{"compound": "Sc2SeTe2", "system": "sheet", "method": "PBE+D3(BJ)", "lattice constant a [Å]": 4.010, "average nearest-neighbor distance [Å]": 2.777, "vertical distance between the top and bottom atoms [Å]": 6.705}
{"compound": "Zn4S2TeSe", "space_group": "I-42m", "method": "PET-OMAD-S (machine-learned potential)", "B0 [GPa]": 64}
{"compound": "Y2Al2SiGe", "space_group": "Amm2", "system": "periodic 1/1 multilayer", "method": "PW91", "remark": "doubtful: it includes the strain energy of another functional's geometry", "E_form [eV atom⁻¹]": -0.66}
{"compound": "InGaAl2P4", "space_group": "Pm", "system": "periodic 3/3 multilayer", "method": "GFN1-xTB (tight binding)", "average volume per atom [Å³ per atom]": 22.7}